{"formula": "Ta3Nb3Br16", "sg": "Cm", "case": "-0.5% biaxial strain in the (001) plane", "xc": "rev-vdW-DF2", "remark": "doubtful: the gap is so narrow that the bands may be crossed or inverted", "calculated smallest direct gap [eV]": 0.054}